DFT results

According to r2SCAN with semicore states, a Ga atom (bonded to 4 O at 1.83 to 1.98 Å) in amorphous Ga-Zn-O with Ga:Zn = 5:1 (quenched, defect-free, sample ID 8) (remark: such values missed their lab check; a learned potential made the glass) has a nuclear quadrupole coupling constant C_Q of ⁷¹Ga of -28.1 MHz.
At the r2SCAN on HSE06 geometries level, a defect pair of a sulfur atom occupying an oxygen lattice site and a zirconium atom occupying a silicon lattice site (S_O–Zr_Si) in low quartz (silicon(IV) oxide) (charge +3, spin 1/2, about C1 symmetry, nucleus: O with 1 Si at 1.66 Å and 1 Zr at 1.88 Å, 2.92 Å from the atom with the most spin) shows an eQV_zz/h at the ¹⁷O nucleus of -2.56 MHz and an atomic spin population (Voronoi partitioning) of 0.022 electrons.
At the r2SCAN level, an In atom (bonded to 6 O; to 5 O without the defect; 3.04 Å from the defect) at an O vacancy (charge +2; the missing O was bonded to 2 Ga and 1 Zn; nearest metals Zn at 2.0 Å, Ga at 2.3 Å, Ga at 2.6 Å, In at 3.0 Å and Ga at 3.7 Å) in amorphous In-Ga-Zn oxide (In:Ga:Zn = 1:4:1) (remark: not checked against measurements; a learned potential made the glass; includes a lasting rearrangement of the glass; without the cell's charged background, about 0.2 eV higher per unit of positive charge; with the core hole its sign may differ) shows an In 1s XPS binding energy shift (initial-state approximation) referenced to the mean of all In sites in the defect-free film of 0.12 eV and an initial-state contribution to the In 1s binding energy shift, referenced to the same atom with no defect present of -0.09 eV.
At the ωB97M-V//ωB97X-D3(BJ) level, the gas-phase dissociative ionization e⁻ + Co(EtCp)F → CoF + EtCp⁺ + 2 e⁻ (remark: not checked against measurements; a ground state's spin is unsure; spin-contaminated) shows a thermodynamic threshold energy at 0 K of 11.41 eV.
According to optB88-vdW//rev-vdW-DF2, AlI2 adsorbed on Al/Cu-terminated θ-CuAl2(101) (remark: the same calculation in rev-vdW-DF2 missed its lab check) has an energy of formation from Al(s), HI(g) and H2(g) of -3.22 eV.
According to r2SCAN+rVV10, a single Ag atom adsorbed on the W(110) surface at a biaxial tensile strain of 3% has a d_min(adatom–W) at the saddle point of the lowest-energy hopping path of 2.69 Å, an adatom z coordinate at the saddle point of the easiest hop, with the clean surface's topmost atom at z = 0 of 2.25 Å, a QTAIM (Bader) charge at the saddle point of the lowest-barrier hop of -0.19 e and an absolute Hirshfeld spin moment of the adatom at the saddle point of the easiest hop of 0.00 μB.
At the optB88-vdW//rev-vdW-DF2 level, HCHO adsorbed on Rh(111) precovered with 1.3 hfac per nm² (1.57 nm² cell, hfac: hexafluoroacetylacetonate) (remark: the same calculation in rev-vdW-DF2 missed its lab check on clean surfaces; the clean surface's cell may differ in width) shows an adsorption energy relative to that on the clean surface (positive = destabilized) of -0.10 eV.
At the HSE06 level, a defect pair of a titanium atom occupying a silicon lattice site and a silicon monovacancy (Ti_Si–V_Si) in 4H-carborundum (lowest-energy configuration for each charge state) (remark: not checked against measurements) shows a change in defect formation energy at -1.5% volumetric strain under hydrostatic deformation, charge state -2, Fermi level at the VBM of 170 meV, a change in defect formation energy at +1.5% volumetric strain under hydrostatic deformation, charge state -2, Fermi level at the VBM of -182 meV, a ΔE_form (-2% biaxial strain, (001) plane, q = -2, EF at VBM) of 186 meV, a formation enthalpy change of the defect in charge state -2 with uniaxial loading along [100] to -1% strain, preferred orientation, Fermi energy at the valence-band edge of -71 meV and a formation enthalpy change of the defect in charge state -2 with uniaxial loading along [100] to +1% strain, preferred orientation, Fermi energy at the valence-band edge of -196 meV.